According to MACE-MPA-0 (machine-learned potential), the (11-20) surface of gallium aluminum oxide (GaAlO3) (R3c) (9.8 Å thick) has an E_surf of 1.57 J/m2.

At the DFT (PBE) level, the (001) surface of Rh-Ni-Al compound RhNi2Al3 (C2/m) (6.2 Å thick) (remark: doubtful: it includes the strain energy of another functional's geometry) shows an E_surf of 1.45 J/m2.

According to MACE-MPA-0+D3(BJ) (machine-learned potential), the (001) surface of TiGe2O6 (C2) (17.3 Å film) has an E_surf of 0.72 J/m2.

At the CHGNet 0.3.0 (machine-learned potential) level, the L12 Pd3Sn (111) surface (6.9 Å thick) shows an E_surf of 0.65 J/m2.